First-principles data

When a normal As–As bond plus one extra O atom near the interface of Al2O3 with As-terminated GaAs(001) (1.0 Å beneath the top (001) surface of GaAs, As-terminated, in contact with Al2O3, interface 1) is calculated with r²SCAN (remark: one site in one model; the passivant doesn't stay bonded at the defect; the defect moves or rebonds away from this site; includes a wider rearrangement of the stack; the same calculation in HSE06 missed its lab check), the thermodynamic charge-state transition energy (0/-2) from the valence band top of GaAs is 0.40 eV.